compound & case & theory & remark & result \\
\hline
elementary step H2O* + F* → HF* + OH* on Mo(110) & - & rev-vdW-DF2 & - & r(O···H) of the scissile bond in the transition structure 3.01 Å; transition-state H–F distance for the bond being formed 0.96 Å; rigid-slab imaginary frequency at the first-order saddle point, given as a positive number 161 cm-1; transition-state net Bader charge of the adsorbate -0.70 e; zero-point energy correction to the forward activation energy -0.07 eV \\
the reaction CH3C(CH)OH* → CH3C(CH)O* + H* on Ir(111) & - & rev-vdW-DF2 & - & r(O···H) of the scissile bond in the transition structure 1.42 Å; rigid-slab imaginary frequency at the first-order saddle point, given as a positive number 625 cm-1; transition-state net Bader charge of the adsorbate -0.13 e; zero-point energy correction to the forward activation energy -0.24 eV \\
elementary step acacH* → acac* + H* on the (10-15) surface of ruthenium & Hacac: acetylacetone (enol), acac: acetylacetonate & rev-vdW-DF2 & - & r(O···H) of the scissile bond in the transition structure 1.37 Å; rigid-slab imaginary frequency at the first-order saddle point, given as a positive number 1363 cm-1; transition-state net Bader charge of the adsorbate -0.68 e; zero-point energy correction to the forward activation energy -0.21 eV \\
CH2C(CH)OH* → CH2C(CH)O* + H* on Cu(111) & - & rev-vdW-DF2 & - & r(O···H) of the scissile bond in the transition structure 1.50 Å; rigid-slab imaginary frequency at the first-order saddle point, given as a positive number 1084 cm-1; transition-state net Bader charge of the adsorbate -0.81 e; zero-point energy correction to the forward activation energy -0.22 eV \\
reaction H2O* + O* → 2 OH* on Ni/Si-terminated NiSi(010) (axes b < a < c) & - & rev-vdW-DF2 & - & r(O···H) of the scissile bond in the transition structure 1.21 Å; transition-state H–O distance for the bond being formed 1.28 Å; rigid-slab imaginary frequency at the first-order saddle point, given as a positive number 828 cm-1; transition-state net Bader charge of the adsorbate -1.65 e; zero-point energy correction to the forward activation energy -0.07 eV \\
the reaction HCOOH* → HCOO* + H* on Rh(111) precovered with 4.0 C per nm² & 1.01 nm² cell & rev-vdW-DF2 & - & r(O···H) of the scissile bond in the transition structure 1.47 Å; rigid-slab imaginary frequency at the first-order saddle point, given as a positive number 693 cm-1; transition-state net Bader charge of the adsorbate -0.32 e; zero-point energy correction to the forward activation energy -0.20 eV \\
acac_ad + HCOOH_ad → Hacac_ad + HCOO_ad on the (111) surface of Ni & Hacac: acetylacetone (enol), acac: acetylacetonate & rev-vdW-DF2 & - & r(O···H) of the scissile bond in the transition structure 1.24 Å; transition-state O–H distance for the bond being formed 1.19 Å; rigid-slab imaginary frequency at the first-order saddle point, given as a positive number 393 cm-1; transition-state net Bader charge of the adsorbate -1.10 e; zero-point energy correction to the forward activation energy -0.09 eV \\
the reaction CH3CH(CH3)OH* → CH3CH(CH3)O* + H* on W(110) & - & rev-vdW-DF2 & - & r(O···H) of the scissile bond in the transition structure 1.20 Å; rigid-slab imaginary frequency at the first-order saddle point, given as a positive number 1235 cm-1; transition-state net Bader charge of the adsorbate -0.34 e; zero-point energy correction to the forward activation energy -0.17 eV \\
reaction OH* → H* + O* on Si-terminated tetragonal MoSi2(112) precovered with 12.1 O per nm² & 1.24 nm² cell & rev-vdW-DF2 & the layer has a lower arrangement that the search missed; the barrier may be too high, as the path starts above the reactants' lowest state; the surface itself rearranges; may include a further rebuilding of the surface & r(O···H) of the scissile bond in the transition structure 1.31 Å; rigid-slab imaginary frequency at the first-order saddle point, given as a positive number 1334 cm-1; transition-state net Bader charge of the adsorbate -1.17 e; zero-point energy correction to the forward activation energy -0.14 eV \\
CHOH* → HCO* + H* on the Mo/N-terminated β-Mo2N(001) surface & - & rev-vdW-DF2 & - & r(O···H) of the scissile bond in the transition structure 1.30 Å; rigid-slab imaginary frequency at the first-order saddle point, given as a positive number 1482 cm-1; transition-state net Bader charge of the adsorbate -0.92 e; zero-point energy correction to the forward activation energy -0.17 eV \\
elementary step CH2OH* → HCHO* + H* at the Al/Ir-terminated (110) surface of IrAl & - & rev-vdW-DF2 & - & r(O···H) of the scissile bond in the transition structure 1.33 Å; rigid-slab imaginary frequency at the first-order saddle point, given as a positive number 1140 cm-1; transition-state net Bader charge of the adsorbate -0.64 e; zero-point energy correction to the forward activation energy -0.18 eV \\
the reaction CH3OH* → CH3O* + H* on Si-terminated tetragonal WSi2(112) & - & rev-vdW-DF2 & - & r(O···H) of the scissile bond in the transition structure 1.29 Å; rigid-slab imaginary frequency at the first-order saddle point, given as a positive number 1183 cm-1; transition-state net Bader charge of the adsorbate -0.51 e; zero-point energy correction to the forward activation energy -0.19 eV \\
*CH2OH → *HCHO + *H on TaSi2(10-12) (Si-terminated) & - & rev-vdW-DF2 & - & r(O···H) of the scissile bond in the transition structure 1.43 Å; rigid-slab imaginary frequency at the first-order saddle point, given as a positive number 1284 cm-1; transition-state net Bader charge of the adsorbate -1.14 e; zero-point energy correction to the forward activation energy -0.20 eV \\
elementary step H2O* + * → OH* + H* on C54-TiSi2(111) with Si termination & - & rev-vdW-DF2 & - & r(O···H) of the scissile bond in the transition structure 1.29 Å; rigid-slab imaginary frequency at the first-order saddle point, given as a positive number 1294 cm-1; transition-state net Bader charge of the adsorbate -0.51 e; zero-point energy correction to the forward activation energy -0.18 eV \\